- C6H18SSi2 [C2/c], 2 GPa: HSE06+D3 mean electron effective mass 0.54 m_e